B3LYP-D4/C-PCM with no outer waters gives [RuO4(OH)]⁻(aq) (distorted trigonal bipyramidal, singlet) an O–H bond length for the most positively charged H of 0.969 Å, a zero-point energy (ZPE) of 64.3 kJ/mol and a CN(Ru) of 5.